Simulation summary

r2SCAN+rVV10 shifted to the HSE06 gap gives Cs₂TlVSe₄ (I4̄2m) a calculated optical absorption onset relative to Eg of 0.04 eV, a direct optical absorption onset E_onset at 10 μm⁻¹ of 2.47 eV, a 589 nm absorption coefficient due to k-conserving transitions of 0.00 per μm and a maximum theoretical PV efficiency for a 0.5-micrometer-thick absorber (direct absorption only) of 13.4 %.
r2SCAN+rVV10 shifted to the HSE06 gap predicts that K3CrPu2Te6 (C2/m) has a calculated optical absorption onset relative to Eg of 0.18 eV, a direct optical absorption onset E_onset at 10 μm⁻¹ of 1.61 eV, a 589 nm absorption coefficient due to k-conserving transitions of 14 per μm and a maximum theoretical PV efficiency for a 0.5-micrometer-thick absorber (direct absorption only) of 22.4 %.
r2SCAN+rVV10 shifted to the HSE06 gap gives RbKSe₂ (P6̄2m) a calculated optical absorption onset relative to Eg of 2.27 eV, a direct optical absorption onset E_onset at 10 μm⁻¹ of 4.33 eV, a 589 nm absorption coefficient due to k-conserving transitions of 0.00 per μm and a maximum theoretical PV efficiency for a 0.5-micrometer-thick absorber (direct absorption only) of 4.9 %.
r2SCAN+rVV10 shifted to the HSE06 gap predicts that Ca6As2PI3 (C2/m) has a calculated optical absorption onset relative to Eg of 0.35 eV, a direct optical absorption onset E_onset at 10 μm⁻¹ of 2.91 eV, a 589 nm absorption coefficient due to k-conserving transitions of 0.00 per μm and a maximum theoretical PV efficiency for a 0.5-micrometer-thick absorber (direct absorption only) of 9.1 %.